DFT results

| crystal | space group | system | theory | remark | result |
|---|---|---|---|---|---|
| cubic double perovskite BiNaRb2F6 | - | - | HSE06 | without LO-TO splitting | highest zone-center phonon 473 cm-1 |
| tetragonal SrRuPF | P4/nmm, tetragonal | - | r²SCAN | - | phonon-limited resistivity at 300 K along the best direction in r2SCAN 15.26 μΩ cm; ratio of the highest to the lowest resistivity by direction in r2SCAN 1021; phonon-limited resistivity at 77 K by Ziman's formula in r2SCAN 2.92 μΩ cm; rise of the phonon-limited resistivity with temperature at 300 K 0.38 % per K; Drude lifetime of the electrons at 300 K in r2SCAN 30.7 fs; plasma energy in r2SCAN 2.64 eV |
| rhombohedral Zn$_{3}$In$_{2}$Se$_{6}$ | R3, rhombohedral | - | r²SCAN+rVV10 with independent particles and HSE06's gap, where absorption reaches 1 per μm | - | photon energy at which absorption reaches 1 per μm 1.97 eV |
| LiSb(CO3)2 | R-3 | gap: HSE06, wavelength: 589, thickness: 500 | an independent-particle absorption spectrum with spin-orbit coupling (r²SCAN, with HSE06's shift) | - | calculated height of the onset of absorption above the band gap with spin-orbit coupling 0.13 eV; refractive index at 589 nm with spin-orbit coupling 2.06; birefringence at 589 nm with spin-orbit coupling 0.299 |